According to DFT (LDA), Zn₃BeSe₄ [I4̄2m, no. 121] has a density ρ of 5.37 g cm⁻³ and an E_compound − E_competing phases of 8 meV per atom.

At the the study of adsorption in the RPA (on RPBE's orbitals and r2SCAN's structures) level, the (100) surface of rock-salt LaP [Fm-3m] (sites: 1) shows a hydrogen adsorption energy in the random phase approximation of 0.54 eV, a CO adsorption energy (RPA) of -0.19 eV and a ΔE_H* − ΔE_CO* at the RPA level of 0.73 eV.

At the DFT-r2SCAN level, Ca4Mg3 [R-3] shows an atomic volume of 32.8 Å^3/atom.

At the DFT-r2SCAN level, the (10-10) surface of Y3Pd2In3 [P-62m] shows an electron work function of 3.82 eV.

According to r2SCAN+rVV10, SrBe₃O₄ [P6̄2c, no. 190] has an enthalpy of formation of -3.03 eV/atom.

According to DFT-r2SCAN, Hf₂TiN₃ [P6₃/mmc, no. 194] has an incompressibility of 267 GPa.

At the r2SCAN+U+rVV10 level, CaCrO3 [Pnma] shows an atomic volume of 10.4 Å^3/atom.

At the r2SCAN+rVV10 level, Ag₃GeS₄ [I4̄2m, no. 121] shows a modulus of elasticity in shear of 12 GPa and an E-modulus of 35 GPa.